Simulation summary

As1 In1, silicon-for-indium substitution, charge state +1, free-carrier scattering neglected, defect concentration 1 × 10²⁰ cm⁻³ by r²SCAN + T-matrix and Boltzmann transport (remark: this method missed its lab check on dopants that give free carriers; the defect's scattering is probably a little low; the host's gap nearly or wholly closes in this functional) → reduction of the lattice thermal conductivity at 300 K 29 %, added thermal resistivity at 300 K 17 m K/kW
conversion of adsorbed RhH(CO)4 and adsorbed hydrogen into adsorbed Rh(CO)4 and adsorbed H2 on Rh(111) by optB88-vdW//rev-vdW-DF2 (remark: this method puts whole depositions too far uphill; a bond is so stretched that an adsorbate may be little more than its pieces; a ligand is bound by another atom than usual) → reaction energy (each species adsorbed separately) -0.32 eV
interstitial H in amorphous In-Ga-Zn oxide (In:Ga:Zn = 5:1:6), charge -1, as a hydroxyl whose O is bonded to Zn at 1.94 Å, Zn at 1.95 Å, with the next O 1.74 Å from H by r2SCAN (remark: a learned potential made the glass; this method's wavenumbers just missed their lab check) → harmonic O-H stretch wavenumber 3449 cm-1, O-H bond length 0.976 Å, Bader charge of H 0.61 e
non-crystalline In–Ga–Zn oxide with [In]:[Ga]:[Zn] = 2:1:1, O atom (bonded to 3 In and 1 Ga at 2.07 to 2.21 Å), quenched, defect-free, sample ID 4 by r2SCAN (remark: such values missed their lab check; a learned potential made the glass) → quadrupole coupling C_Q of ¹⁷O 2.87 MHz, field-gradient asymmetry η 0.73